Task: estimate the DFT-r2SCAN result for the Nb2Rh5Pt5 (100) surface (space group C2/m, no. 12) (5.2 Å film).
Answer: theoretical E_gap 0.00 eV

Task: estimate the DFT-PBEsol result for the TaNb2Co9 (0001) surface (space group R-3m, no. 166) (12.3 Å film).
Answer: specific surface energy 2.94 J m-2

Task: estimate the r²SCAN+rVV10 result for N substituting for S (8-fold site) in Rb6HgS4 (space group P63mc) (1 in 16).
Answer: net spin magnetisation per cell 1 μB and largest single-site spin moment (m_max) 0.809 μB

Task: estimate the HSE12s result for the V(Te) (q = 0) defect (site 3 of 5) in Pb2Sn8Se5Te5 (space group P1, no. 1) (40-atom cell) (remark: doubtful).
Answer: theoretical largest E_g near the Fermi energy 0.415 eV and theoretical gap between the highest occupied and lowest unoccupied levels 0.415 eV